DFT results

BePtSr (P2$_1$3, No. 198)
functional: phonons alone in r2SCAN, at 300 K
r2SCAN electron mean free path at 300 K: 3.7 nm

Th4PdAg (I422)
functional: phonons alone in r2SCAN, at 300 K
r2SCAN electron mean free path at 300 K: 2.7 nm

Sr2N (P-3m1)
functional: phonons alone in r2SCAN, at 300 K
r2SCAN electron mean free path at 300 K: 49.7 nm

Zr$_3$CaAs$_4$ (Pm-3m, No. 221)
functional: phonons alone in r2SCAN, at 300 K
r2SCAN electron mean free path at 300 K: 5.2 nm

TiNbAl (P63/mmc)
functional: phonons alone in r2SCAN, at 300 K
r2SCAN electron mean free path at 300 K: 8.2 nm

Al$_2$GaRu$_2$ (I4/mmm, No. 139)
functional: phonons alone in r2SCAN, at 300 K
r2SCAN electron mean free path at 300 K: 18.2 nm

AlTcZr$_2$ (P4/mmm, No. 123)
functional: phonons alone in r2SCAN, at 300 K
r2SCAN electron mean free path at 300 K: 12.3 nm

TiAs (P63/mmc)
functional: phonons alone in r2SCAN, at 300 K
r2SCAN electron mean free path at 300 K: 6.7 nm

La2Ga2I (P63/mmc)
functional: phonons alone in r2SCAN, at 300 K
r2SCAN electron mean free path at 300 K: 5.4 nm

CaPtH₂ (P4/mmm, tetragonal)
functional: phonons alone in r2SCAN, at 300 K
r2SCAN electron mean free path at 300 K: 15.0 nm

Pb$_4$MgLi$_3$ (Im-3m, No. 229)
functional: phonons alone in r2SCAN, at 300 K
r2SCAN electron mean free path at 300 K: 5.8 nm

BaMg2GeSi (I4mm)
functional: phonons alone in r2SCAN, at 300 K
r2SCAN electron mean free path at 300 K: 11.4 nm

TlPt (P6$_3$/mmc, No. 194)
functional: phonons alone in r2SCAN, at 300 K
r2SCAN electron mean free path at 300 K: 23.4 nm

CaTi2N3 (P-3m1)
functional: phonons alone in r2SCAN, at 300 K
r2SCAN electron mean free path at 300 K: 2.4 nm

ReMoTa$_2$ (Fm-3m, No. 225)
functional: phonons alone in r2SCAN, at 300 K
r2SCAN electron mean free path at 300 K: 20.0 nm

D022 Al$_3$Zr
functional: phonons alone in r2SCAN, at 300 K
r2SCAN electron mean free path at 300 K: 14.9 nm

PbIn (R-3m, No. 166)
functional: phonons alone in r2SCAN, at 300 K
r2SCAN electron mean free path at 300 K: 4.2 nm

LiAu3 (Pm-3m)
functional: phonons alone in r2SCAN, at 300 K
r2SCAN electron mean free path at 300 K: 18.3 nm

Be$_2$KSb$_2$ (I4/mmm, No. 139)
functional: phonons alone in r2SCAN, at 300 K
r2SCAN electron mean free path at 300 K: 7.9 nm

Co$_2$P (Fm-3m, No. 225)
functional: phonons alone in r2SCAN, at 300 K
r2SCAN electron mean free path at 300 K: 18.2 nm

IrRhP (F-43m, No. 216)
functional: phonons alone in r2SCAN, at 300 K
r2SCAN electron mean free path at 300 K: 25.7 nm

Al$_3$Au$_3$OsRu (P4mm, No. 99)
functional: phonons alone in r2SCAN, at 300 K
r2SCAN electron mean free path at 300 K: 14.0 nm

ScS (P63/mmc)
functional: phonons alone in r2SCAN, at 300 K
r2SCAN electron mean free path at 300 K: 6.4 nm

AuNa (P6$_3$/mmc, No. 194)
functional: phonons alone in r2SCAN, at 300 K
r2SCAN electron mean free path at 300 K: 15.8 nm